Calculated properties

Q: What does r2SCAN+rVV10 give for the band of the O-H stretch of hydrogen-bonded OH bonded to Si (2 modes per cell) at the reacting site before the step Hf-O-H* + SiCl4 → Hf-O-SiCl3* + HCl (earlier: HfCl4 binds at O-H and loses Cl as HCl, then H2O replaces the grafted group's Cl with OH, releasing HCl (three times)) on hydroxylated (101) face of α-cristobalite SiO2 with 4.9 OH nm⁻² present as single silanols (1.6 nm² cell) (remark: such values missed their lab check in r2SCAN+rVV10; rough for a hydrogen-bonded group)?
A: The anharmonic frequency (Morse estimate) is 3072 cm-1.

Q: What does r2SCAN+rVV10 give for the band of the N-H stretch of hydrogen-bonded NH bonded to two Si (one mode per cell) on amorphous Si3N4 with 4.3 F and 4.3 NH per nm² (1.2 nm² cell) (remark: such values missed their lab check in r2SCAN+rVV10; one small patch, and a learned potential made the glass; rough for a hydrogen-bonded group)?
A: The anharmonic frequency (Morse estimate) is 3349 cm-1.